Formula & Symmetry & System & Method & Remark & Result & experiment \\
\hline
LuBS$_3$ & C2/m, no. 12 & - & DFT (r2SCAN) & - & orientationally averaged effective hole mass (harmonic average) 0.746 m0 & - \\
YHS$_2$ & Pmn2$_1$, no. 31 & - & MACE-MPA-0+D3(BJ) (machine-learned potential) & - & K$_0$ 27 GPa & - \\
SrSnO$_3$ & Cmcm, no. 63 & +1.6% uniaxial strain along [100] & DFT (r2SCAN) & - & static dielectric constant 12.2 & unstrained SrSnO3 (Pnma): static permittivity = 12 (ceramic) \\
Co$_3$Ni$_2$ & C2/m, no. 12 & - & DFT (LDA) & doubtful: it includes the strain energy of another functional's geometry & ΔH$_f$ 0.03 eV/atom & - \\